DFT results

At the DFT (r2SCAN) level, an O atom (bonded to 2 In, 1 Ga and 1 Zn at 1.85 to 2.21 Å) in In-Ga-Zn oxide (amorphous, 3:1:1 metal atomic ratio) (pristine, quenched model 7) (remark: such values missed their lab check; a learned potential made the glass; the sign means little, as η is near 1) shows a quadrupole coupling C_Q of ¹⁷O of 1.96 MHz and a field-gradient asymmetry η of 0.91. At the r2SCAN ΔSCF on r2SCAN+rVV10 geometries level, a C atom (in C2H5; bonded to 3 H and C, and to Zr of the surface) of the adsorbed product of the step ZnEt* → Zn* + Et* (earlier: ZnEt2 dissociates at its bond to Et) on bare monoclinic-phase ZrO2 (-111) substrate (0.75 nm⁻² coverage) (remark: its lab check passed, but had no case like this; the product may have lower forms) shows a core-level C 1s binding energy (from the vacuum level of the adsorbate-free surface, calibrated to one measured line) of 289.52 eV. At the HSE06 ΔSCF on r2SCAN+rVV10 geometries level, a surface As atom (bonded to 3 Ga, and to Al of the adsorbate; 0.2 Å below the adsorbate-free surface's top heavy atom) beside intact adsorbed AlEt3 on bare (110) face of GaAs (0.74 nm⁻² coverage) (remark: its lab check passed, but had no case like this; partly dissociated, with a bond stretched by over 18%) shows a core-level As 3d5/2 binding-energy shift (relative to the substrate's own line) of 0.24 eV. At the hybrid DFT (HSE06) level, W on Hf's site near the interface of monoclinic HfO2(001) on amorphous SiO2 (in monoclinic HfO2, 1.1 Å from interface 2, at a 7-O coordinated site) (remark: one site in one model; this method missed its lab check) shows an isotropic W-183 hyperfine coupling of the atom with the most spin (charge state -3) of 34.4 MHz. According to hybrid DFT (HSE06), interstitial O near the interface of Al2O3 on Ge(001) (0.1 Å into the amorphous Al2O3 from interface 2, the lower (001) face of Ge against Al2O3, bonded to 1 Al + 2 Ge at charge 0, bonded to 2 Ge at charge -2) (remark: one site in one model; shallow levels aren't counted; the defect moves or rebonds away from this site) has a stable charge across the gap of Ge of 0.00 e. According to B3LYP-D4/C-PCM, the aqueous cleavage of the Ti-N bond of Ti(NH2)3-NHTi(NH2)3 (a cluster model of a nitrogen-rich nitride of Ti) by OH⁻ (3 further explicit waters, etchant at 1 mol/L, hydrolysis) (remark: this method missed its lab check; the metal has fewer neighbors than in many solids, so may react far more easily than its film; the metal may hold too few waters; ωB97M-V's barriers on metals are below measured ones; forms with a further bridge, which can be much lower, were left out) has a Gibbs energy rise at 25 °C (between the two points that set ωB97M-V's barrier) of 29.3 kJ/mol. According to LAK on r2SCAN geometries, an In atom (bonded to 5 O; 3.93 Å from the defect) at interstitial H (charge -1; as H on metal; nearest metals Zn at 1.7 Å, Zn at 1.8 Å, In at 2.9 Å, Zn at 3.0 Å and Zn at 3.2 Å) in non-crystalline In-Zn oxide of metal composition In:Zn = 1:2 (remark: such values missed their lab check, which had only other elements; a learned potential made the glass; usually not the lowest form at this charge; the sign means little, as η is near 1) has a quadrupole coupling C_Q of ¹¹⁵In of -145 MHz. According to r2SCAN+rVV10, a Ga atom (in C2H6Ga; bonded to 2 C, and to 2 Cl of the surface) of reacted GaMe3 (split into C2H6ClGa (with Cl from the slab, on Cl) and CH3 (on Ge)) on (2×1)-reconstructed Si0.5Ge0.5(100) with each dimer atom capped by a single Cl (0.82 nm⁻² coverage) (remark: one random arrangement of the alloy; other products may be lower) has a shortest bond length Ga-C of 1.94 Å, a longest bond length Ga-C of 1.95 Å, a shortest bond length Ga-Cl (to the surface) of 2.27 Å, a longest bond length Ga-Cl (to the surface) of 2.54 Å and a height above the adsorbate-free surface's top heavy atom of 1.3 Å. At the hybrid DFT (HSE06) level, the C-Sc pair (C_N–Sc_Al) in wurtzite AlN (charge 0, spin 1/2, about C3v symmetry, nucleus: Al with 3 N at 1.88 to 1.90 Å and 1 C at 1.95 Å, 1.95 Å from the atom with the most spin, mean of 3 alike) (remark: the isotropic part lacks core polarization) shows a principal ²⁷Al hyperfine value (smallest in size) of -22.7 MHz, a principal ²⁷Al hyperfine value (middle in size) of -27.4 MHz and a principal ²⁷Al hyperfine value (largest in size) of -28.5 MHz. According to rev-vdW-DF2, an ordered monolayer of the phosphonic acid C12H24F3O3P (R-PO(OH)2 → RPO3H* + ½ H2, R = 12,12,12-trifluorododecyl) on clean (100) facet of TiN (4.48 molecules/nm², 2 per cell) (remark: this kind of calculation missed its lab check; such changes were mostly too negative) has a change in work function on coating of 2.28 eV. According to PBEsol ΔSCF on r2SCAN geometries, Pb at the Zn position (Pb_Zn) in sphalerite (ZnS) (charge 0, atom: S with 3 Zn at 2.31 Å and 1 Pb at 2.74 Å, 2.7 Å from the defect) (remark: such values missed their lab check, which had only other elements) has a core-level S 2p binding-energy shift (relative to the perfect crystal) of -0.49 eV. At the r2SCAN+rVV10//rev-vdW-DF2 level, TaI5 on the Si-terminated (10-12) surface of TaSi2 precovered with 7.9 Cl/nm² (supercell area of 1.53 nm²) (remark: the same calculation in rev-vdW-DF2 missed its lab check on clean surfaces; the surface itself rearranges; the layer rearranges into a lower form than its reference; an adsorbed state may be short-lived; may include a further rebuilding of the surface) shows an adsorption energy (negative if bound) of -0.63 eV. According to PBEsol on HSE06 geometries, the Sc-C pair (Sc_Si–C_i) in 4H-SiC (4H polytype, charge 0, spin 1/2, on the quasi-cubic site of Si, about Cs symmetry, nucleus: Si with 4 C at 1.83 to 1.95 Å, 4.6 Å from the atom with the most spin) (remark: the isotropic part lacks core polarization) has an isotropic ²⁹Si hyperfine coupling a of -16.7 MHz and an axial ²⁹Si hyperfine coupling b (A∥ = a + 2b) of -1.97 MHz. According to B3LYP-D4/C-PCM, Ge-Ge bond oxidation by ClO⁻ in water (Ge cluster model GeH(OH)2-GeH3) (microsolvated by 3 additional H2O, c(etchant) = 1 mol/L, oxidation in multiple steps) (remark: this method missed its lab check; only the oxidant's O transfer was searched, and its Cl transfer may be much faster; ωB97M-V's barriers for Ge and SiGe are far above those from measured etch rates) has a Gibbs energy rise at 25 °C (between the two points that set ωB97M-V's barrier) of 65.6 kJ/mol. According to rev-vdW-DF2, the band of the symmetric Cu-O stretch of O bonded to two Cu and Mo (one mode per cell) at the reacting site after the step MoO2Cl2 → MoO2Cl* + Cl* on clean Cu(110) (1.1 nm² surface cell) (remark: not checked against measurements; the product may have lower forms) has an infrared intensity (per cell, field normal to the surface) of 1.4 km/mol. At the PBEsol on rescaled r2SCAN geometries level, a suspended (100)-oriented film, 0.69 nm in thickness, of NbAs (I4_1md, No. 109) (thickness: 4 atomic layers, top-side adsorbate: ordered N at 2.4 atoms/nm², temperature: 300 K, transport direction: [001]) (remark: not checked against measurements; functionals differ widely on its moments) shows a ballistic conductance per width (Fermi level shifted by -0.2 eV) of 1.16 G₀/nm, a ballistic conductance per width (Fermi level shifted by -0.1 eV) of 0.924 G₀/nm, a ballistic conductance per width (Fermi level shifted by +0.1 eV) of 0.858 G₀/nm and a ballistic conductance per width (Fermi level shifted by +0.2 eV) of 1.41 G₀/nm. At the hybrid DFT (HSE06) level, the Zr-Li pair (Zr_Si–Li_i) in low quartz (SiO2) (lowest-energy configuration for each charge state) (remark: the supercell may bias an open shell's anisotropy; not checked against measurements) shows a transition level above the valence band top at a hydrostatic volume change of -1.5% (+1/0) of 6.078 eV, a transition level above the valence band top at a hydrostatic volume change of +1.5% (+1/0) of 5.916 eV, a transition level above the valence band top at -1% strain under uniaxial stress along [100] in the most favourable orientation (+1/0) of 6.069 eV and a transition level above the valence band top at +1% strain under uniaxial stress along [100] in the most favourable orientation (+1/0) of 5.911 eV. At the PBEsol on HSE06 geometries level, Ba on Hf's site in monoclinic HfO2 (P21/c) (charge -1, spin 1/2, about C1 symmetry, nucleus: Hf with 7 O at 2.02 to 2.32 Å, 2.12 Å from the atom with the most spin) (remark: this charge is never the stable one) shows a net spin on the atom (in its Voronoi cell) of 0.004 electrons. At the r2SCAN-D4//ωB97X-D3(BJ) level, the gas-phase dissociative electron attachment e⁻ + Ru(NH2)(hfac)(CO)2 → Ru(hfac)(CO)2 + NH2⁻ (hfac: hexafluoroacetylacetonato) (remark: not checked against measurements) shows a thermochemical threshold energy at 0 K of 1.69 eV. According to B3LYP-D4/C-PCM with no outer waters, [Hf(C2H2O3)(H2O)6]2+ (solvent: water) (dodecahedral, singlet, ligand bound by 1 alcohol O and 1 carboxyl O; ligand, in any protonation state: glycolate) has a O-H bond length of the most positive H of 0.972 Å, a zero-point energy of 509.2 kJ/mol and a coordination number of Hf of 8. According to PBEsol ΔSCF on r2SCAN+rVV10 geometries, a surface Ga atom (bonded to 3 N, and to Mo of the adsorbate; level with the adsorbate-free surface's top heavy atom) beside intact adsorbed Mo(CO)6 on bare (10-10) face of GaN (1.01 nm⁻² coverage) (remark: its lab check passed, but had no case like this) has a core-level Ga 2p3/2 binding-energy shift (relative to the substrate's own line) of 0.92 eV. At the HSE06 on r2SCAN geometries level, an In atom (bonded to 5 O at 2.07 to 2.34 Å) in amorphous In-Zn oxide (In:Zn = 2:1) (defect-free, quenched sample 8) (remark: such values missed their lab check, which had only other elements; a learned potential made the glass) shows a quadrupole coupling C_Q of ¹¹⁵In of -255 MHz. At the hybrid DFT (HSE06) level, the Ge-N pair (Ge_Y–N_O) in bixbyite Y2O3 (charge -1, spin 1/2, on the Y site with 6 O at a mean 2.28 Å, about C1 symmetry, nucleus: O with 1 Ge at 1.91 Å and 3 Y at 2.32 to 2.40 Å, 1.91 Å from the atom with the most spin) (remark: this charge is never the stable one) shows an isotropic ¹⁷O hyperfine coupling a of -59.3 MHz, an axial ¹⁷O hyperfine coupling b (A∥ = a + 2b) of -12.5 MHz, a quadrupole coupling eQVzz/h of ¹⁷O of -4.13 MHz, a field-gradient asymmetry η of 0.38, a net spin on the atom (in its Voronoi cell) of 0.078 electrons and a net s spin on the atom (in its PAW sphere) of 0.007 electrons. At the rev-vdW-DF2//r2SCAN+rVV10 level, the reaction Ge-H* + Si2Cl6 → Ge-Cl* + SiH(SiCl3)Cl2 (ligand's swap with surface hydrogen; SiCl3 = trichlorosilyl) on germanium (100)-(2×1) surface, dimer dangling bonds each saturated by one H (1.28 nm² supercell) (remark: not checked against measurements) shows an activation barrier (from the adsorbed state) of 1.16 eV, a transition-state energy (relative to the separated reactants) of 0.72 eV, a reverse barrier (from the adsorbed products) of 1.05 eV and an overall barrier (largest rise from any state to a later one, desorption included) of 1.16 eV.